compound, case, functional, remark, quadrupole coupling C_Q of ⁷¹Ga [MHz]
amorphous InGaZnO4 of low density (5.53 g/cm³), "Ga atom (bonded to 5 O at 1.88 to 2.00 Å), defect-free, quenched sample 4", HSE06 on r2SCAN geometries, "such values missed their lab check; a learned potential made the glass; the sign means little, as η is near 1", 6.5